Calculations on AlSc4N5 in R-3m with DFT-PBE (remark: doubtful: the gap is so narrow that the bands may be crossed or inverted) yield a computed Eg of 0.14 eV.
Calculations on WReO6 in P4/mmm (-1.5% biaxial strain in the (110) plane) with DFT-PBEsol yield a computed Eg of 0.00 eV.
With HSEsol, we obtain for TiZrZn2O6 in C2/m ((001) in-plane biaxial strain of +2%) a computed Eg of 3.78 eV.
With DFT-PBE, we obtain for GeSi2 in I-4m2 (+1% uniaxial strain parallel to [001]) a computed Eg of 0.54 eV.
With PBEsol+SOC, we obtain for AlB2-type hafnium diboride a computed Eg of 0.00 eV. Experiment gives it a band gap of 0 eV (a metal, no gap).
Calculations on Sn2PbC3 in P3m1 with DFT-PBEsol yield a computed Eg of 0.00 eV.
With WC, we obtain for YLu in Pm-3m a computed Eg of 0.00 eV.
With B3LYP, we obtain for scheelite-type yttrium orthovanadate a computed Eg of 4.55 eV. In experiments on YVO4 (I41/amd), the band gap is 3.8 eV.